First-principles data

r²SCAN+rVV10 run on amorphous Sb0.31Te0.34Se0.35 (remark: a learned potential made the glass; this method failed its lab check; its conductivities tend to be low) finished: harmonic (Allen-Feldman) thermal conductivity at 100 K = 0.149 W m⁻¹ K⁻¹, harmonic (Allen-Feldman) thermal conductivity at 150 K = 0.156 W m⁻¹ K⁻¹, harmonic (Allen-Feldman) thermal conductivity at 200 K = 0.159 W m⁻¹ K⁻¹, harmonic (Allen-Feldman) thermal conductivity at 250 K = 0.160 W m⁻¹ K⁻¹, harmonic (Allen-Feldman) thermal conductivity at 400 K = 0.161 W m⁻¹ K⁻¹, harmonic (Allen-Feldman) thermal conductivity at 500 K = 0.162 W m⁻¹ K⁻¹
r²SCAN+rVV10 run on amorphous In0.11Ge0.33Te0.56 (remark: a learned potential made the glass; this method failed its lab check; its conductivities tend to be low) finished: harmonic (Allen-Feldman) thermal conductivity at 600 K = 0.153 W m⁻¹ K⁻¹